Computed values

1. Rh3ReAs4 in #6, (001) plane strained biaxially by -1%: DFT-HSE06 volume 15.2 Å³/atom
2. ordered Sc0.6In0.4N in #71, (100) plane strained biaxially by -1.5%: DFT-r2SCAN energy relative to the unstrained cell 7.577 meV/atom, mean in-plane stress, positive in tension -6.952 GPa